Calculated properties

r2SCAN gives Cu2Au5 in C2/c a nearest-neighbour Cu–Au distance of 2.68 angstrom and a nearest-neighbour spacing d(Au–Au) of 2.78 angstrom.
r2SCAN+rVV10 gives Cu2HgI3Cl in Cm a nearest-neighbour Cu–Cl distance of 2.30 angstrom, a nearest-neighbour Cu–I distance of 2.59 angstrom and a nearest-neighbour Hg–Cl distance of 2.75 angstrom.
r2SCAN predicts that Sc2FeInC in P4/mmm has a nearest-neighbour Fe–C distance of 1.90 angstrom, a nearest-neighbour Sc–C distance of 2.32 angstrom and a nearest-neighbour Sc–In distance of 3.00 angstrom.
r2SCAN+rVV10 predicts that Sn(OH)Cl3·3H2O in P2_1/c has a nearest-neighbour O–H distance of 0.97 angstrom, a nearest-neighbour Sn–O distance of 2.07 angstrom, a nearest-neighbour H–Cl distance of 2.24 angstrom and a nearest-neighbour Sn–Cl distance of 2.36 angstrom.
r2SCAN+rVV10 gives PdBi3 in Im-3 a nearest-neighbour Pd–Bi distance of 2.76 angstrom.
r2SCAN predicts that CsGaH4 in P4_2/nmc has a nearest-neighbour Ga–H distance of 1.59 angstrom and a nearest-neighbour Cs–H distance of 3.25 angstrom.
r2SCAN+U+rVV10 gives Cs2HgCoCl6 in Fm-3m a nearest-neighbour Co–Cl distance of 2.46 angstrom, a nearest-neighbour Hg–Cl distance of 2.66 angstrom and a nearest-neighbour Cs–Cl distance of 3.62 angstrom.
r2SCAN gives Ti3In3Al2 in P-62m a nearest-neighbour Ti–Al distance of 2.75 angstrom and a nearest-neighbour In–Al distance of 2.88 angstrom.
r2SCAN predicts that Hf4Bi2SbAs in P-3m1 has a nearest-neighbour Hf–As distance of 2.67 angstrom, a nearest-neighbour Hf–Sb distance of 2.83 angstrom and a nearest-neighbour Hf–Bi distance of 2.99 angstrom.
r2SCAN+rVV10 gives K2TcCl6 in Fm-3m a nearest-neighbour Tc–Cl distance of 2.36 angstrom and a nearest-neighbour K–Cl distance of 3.43 angstrom.
r2SCAN+rVV10 predicts that C18H16 in P2_1/c has a nearest-neighbour C–H distance of 1.08 angstrom and a nearest-neighbour spacing d(C–C) of 1.33 angstrom.
r2SCAN predicts that BaCu2Se2 in Fddd has a nearest-neighbour Cu–Se distance of 2.48 angstrom and a nearest-neighbour Ba–Se distance of 3.26 angstrom.
r2SCAN+U predicts that KMgVF6 in Imma has a nearest-neighbour V–F distance of 1.91 angstrom, a nearest-neighbour Mg–F distance of 1.93 angstrom and a nearest-neighbour K–F distance of 2.72 angstrom.
r2SCAN+rVV10 predicts that C12H8AgF3N2O4S in P-1 has a nearest-neighbour C–H distance of 1.08 angstrom, a nearest-neighbour C–O distance of 1.22 angstrom, a nearest-neighbour C–F distance of 1.34 angstrom, a nearest-neighbour C–N distance of 1.34 angstrom, a nearest-neighbour spacing d(C–C) of 1.38 angstrom and a nearest-neighbour O–S distance of 1.45 angstrom.
r2SCAN predicts that FeIrPd in P4/nmm has a nearest-neighbour Fe–Ir distance of 2.59 angstrom and a nearest-neighbour Fe–Pd distance of 2.64 angstrom.
r2SCAN predicts that ScAu2Sn in Cmcm has a nearest-neighbour spacing d(Au–Au) of 2.81 angstrom, a nearest-neighbour Au–Sn distance of 2.83 angstrom and a nearest-neighbour Sc–Au distance of 2.92 angstrom.
r2SCAN+U gives Ni2P3O10 in P2_1/m a nearest-neighbour P–O distance of 1.49 angstrom and a nearest-neighbour Ni–O distance of 1.98 angstrom.
r2SCAN predicts that Ni6Ge2As in P-62m has a nearest-neighbour Ni–Ge distance of 2.30 angstrom and a nearest-neighbour Ni–As distance of 2.31 angstrom.
r2SCAN predicts that Y2NiIn in P4/mmm has a nearest-neighbour Y–Ni distance of 2.93 angstrom and a nearest-neighbour Y–In distance of 3.29 angstrom.
r2SCAN predicts that CaNiAl in Pbcm has a nearest-neighbour Ni–Al distance of 2.44 angstrom and a nearest-neighbour Ca–Ni distance of 2.82 angstrom.
r2SCAN+rVV10 predicts that Ag2MgSnTe4 in I-4 has a nearest-neighbour Ag–Te distance of 2.77 angstrom, a nearest-neighbour Mg–Te distance of 2.78 angstrom and a nearest-neighbour Sn–Te distance of 2.78 angstrom.
r2SCAN+rVV10 predicts that FrAu3Se2 in P-3m1 has a nearest-neighbour Au–Se distance of 2.45 angstrom and a nearest-neighbour Fr–Se distance of 3.81 angstrom.
r2SCAN gives ScRhIrAl in F-43m a nearest-neighbour Rh–Al distance of 2.68 angstrom, a nearest-neighbour Sc–Ir distance of 2.68 angstrom and a nearest-neighbour Sc–Rh distance of 2.68 angstrom.
r2SCAN+U predicts that RbPu2Cl7 in Cmmm has a nearest-neighbour Pu–Cl distance of 2.72 angstrom and a nearest-neighbour Rb–Cl distance of 3.72 angstrom.